First-principles data

We ran DFT-r2SCAN on an O atom (bonded to 1 In, 1 Ga and 1 Zn; to 1 In, 1 Ga and 2 Zn without the defect; 2.23 Å from the defect) at an O vacancy holding one H (charge -1; as H on metal; the missing O was bonded to 3 In and 1 Ga; nearest metals Zn at 1.4 Å, In at 1.8 Å, In at 2.3 Å, Ga at 3.0 Å and Ga at 3.5 Å) in low-density a-InGaZnO4 (ρ = 5.53 g/cm³) (remark: not checked against measurements; a learned potential made the glass; metals trap two of the electrons, and in HSE06 such forms are almost never as stable as charge +1; includes a lasting rearrangement of the glass; without the cell's charged background, about 0.2 eV higher per unit of positive charge; with the core hole its sign may differ) and found that its O 1s binding energy shift without final-state effects, relative to the O average in the defect-free film is 0.17 eV and its ΔEB(O 1s, initial state) with respect to the same site in the defect-free cell is 0.30 eV.